DFT results

At the rev-vdW-DF2//r²SCAN+rVV10 level, the reaction O-H* + Ru(PhEt)(Et-chd) → O-Ru(PhEt)(Et-chd·H)* (Ru(PhEt)(Et-chd) = (1-ethyl-1,4-cyclohexadiene)(ethylbenzene)ruthenium) at a full inhibitor layer of acetic acid (bound by AcOH + OH* → C2H3O2* + H2O; 3.4 per nm²), less one molecule per cell, on amorphous SiO2 with 4.1 OH per nm² (1.45 nm² cell) (remark: not checked against measurements; a spectator ligand has slipped on or left its metal; an unconfirmed saddle; one patch of a glass that a learned potential made; the slab has a lower form) shows a transition-state energy referenced to the reactants at infinite separation of 0.94 eV and a shift of the transition-state energy by the inhibitor, inhibited less uninhibited surface, each at its best site of 1.58 eV.